TiNbCo2Al10 (I4/mmm); HSE06; DOS within ~0.4 eV of EF 0.314 states/eV per atom
GdFe2B2 (I4/mmm), (100) surface, 7.2 Å film; GGA-PBEsol; work function Φ 4.3 eV
CaFAt (P4/nmm), sheet, 3 layers; vdW-DF2; IP 6.0 eV
In5N3P2 (R3m); LDA; DOS within ~0.2 eV of EF 0.075 states/eV per atom
Pb7Bi4Se13 (P-1), neutral Se vacancy (site 7 of 7), 48-atom cell; r²SCAN; mean outward relaxation of the nearest neighbours around the defect -0.170 angstrom; maximum change in position of a host atom 0.551 angstrom
BaZrWN4 (P2_1/m); GGA-PBEsol (remark: doubtful); directionally averaged hole effective mass (harmonic mean) 1.281 mₑ
Ta2W2O11 (R-3m), nanosheet, layer count 1; rVV10; IP 9.0 eV
CuMnGaSe3 (P1); r²SCAN; net magnetization 0.8 μ_B/atom
Rb2Mn3O4 (P-1), Al-on-Mn substitution (site 2 of 2), 1 in every 12 substituted; HSE06 (remark: not the ground state); substitution energy E_sub -1.8 eV
Ta2Ru (Fmmm); HSE06; B0 259 GPa
HgGa2Se2(0 1 0) slab (C2/m), 5.6 Å slab; TM (remark: doubtful: it includes the strain energy of another functional's geometry); surface energy 0.6 J m⁻²
YTi2Co3 (P4/mmm); GGA-PBEsol; DOS within ~0.2 eV of EF 0.926 states/eV per atom; Voigt–Reuss–Hill shear modulus 54.62 GPa; Hill Young's modulus EH 146.4 GPa; C11 234.9 GPa; C12 109.7 GPa; C13 105.3 GPa
gold (Au) (Fm-3m), substitutional Rh, 1 in every 27 substituted; HSE06 (remark: doubtful); DOS within ~0.4 eV of EF 0.209 states/eV per atom
Hf2CrIn (P4/mmm), neutral Cr vacancy, 32-atom cell; r²SCAN; DOS within ~0.4 eV of EF 0.660 states/eV per atom
ScFe6Ge4 (R-3m); GGA-PBEsol (remark: not the ground state); atomic volume 13 Å^3/atom
Ba2Pt5Au5 (Pmmm), Pd substituting for Au (6-fold site), 1 in 10; GGA-PBEsol; DOS within ~0.4 eV of EF 0.510 states/eV per atom
Pd3Au2AgSn6 (C2/m), Ga-on-Sn substitution (next to 2 Ag, 1 Au and 3 Pd), 1 in every 18 substituted; r²SCAN; substitution energy E_sub 0.0 eV
Be4SiGe3P2Sb2As4 (P1); HSE06; calculated band gap 0.5 eV
NbW3SSe7 (Pm), neutral missing W atom (site 3 of 3), 24 atoms per supercell, pure elements as reference; SevenNet-l3i5 (machine-learned potential) (remark: doubtful: it includes the strain energy of another functional's geometry); energy of formation 3.3 eV
Ti5GeSb2 (I4/mcm), (101) surface, 9.2 Å film; LDA (remark: doubtful: it includes the strain energy of another functional's geometry); surface energy 1.8 J m⁻²
Sc6GeSe2S3 (C2/m); r²SCAN; unit cell dimension a 6.549 angstrom; cell length b 11.34 angstrom; length of lattice vector c 6.554 angstrom; D_calc 4.315 g/cm3; average distance from each atom to its closest neighbor 2.631 angstrom; angle β between the conventional lattice vectors a and c 109.5 °
LaPtSbO6 (P312), neutral Sb interstitial, 54-atom cell; GGA-PBEsol; calculated widest DOS gap near the Fermi level EF 1.473 eV; calculated HOMO-LUMO energy gap ΔEHL 0.093 eV
molybdenum monophosphide (MoP) (P3m1), Cu-on-Mo substitution, 1 in every 18 substituted; r²SCAN; unit cell dimension a 3.240 angstrom; length of lattice vector c 3.178 angstrom; mean dopant-site bond length (CN = 6) 2.474 angstrom; volume change per atom 0.157 %
tetragonal SrCuO2, Te-on-Cu substitution, 1 in every 8 substituted; r²SCAN (remark: doubtful: the average over energy may be far from the value at the Fermi level itself, and can even change the other way); DOS within ~0.4 eV of EF 0.145 states/eV per atom
Ti4GeC2P (P-6m2), neutral missing Ti atom (site 1 of 2), 32 atoms per supercell, pure elements as reference; HSE06 (remark: doubtful: it includes the strain energy of another functional's geometry); energy of formation 6.0 eV
RbYIn2Cl6 (R3), neutral Y self-interstitial, periodic cell with 30 atoms; GGA-PBEsol; maximum change in position of a host atom 2.357 angstrom
CoRh2Te4, slab model of the (001) surface, thickness ≈ 12 Å, indices referred to the ordered cell; r²SCAN (remark: doubtful); work function Φ 4.7 eV
CaLaAsSe (R3m), (11-20) surface, 12.8 Å film; HSE06; calculated minimum direct energy gap 1.433 eV
PdNi4, slab model of the (110) surface, roughly 8 Å in thickness, a {210} face of the cubic parent, outermost nickel substituted with cobalt; GGA-PBEsol; average distance from each atom to its closest neighbor 2.400 angstrom; distance between the outermost atomic planes 6.894 angstrom; nearest-neighbour distance from a substitution site to the rest of the slab 2.345 angstrom
InGa2TeSe2 (Cm), nanosheet, thickness of 2 layers; PBE0@PBE (remark: doubtful); electron affinity (EA) 3.4 eV
CaMg2Ir (Cmcm); WC; DOS within ~0.4 eV of EF 0.435 states/eV per atom
V15Co (Cmmm), Mn-on-vanadium substitution (site 2 of 7), doped with 6.67% manganese; GGA-PBEsol; DOS within ~0.4 eV of EF 1.303 states/eV per atom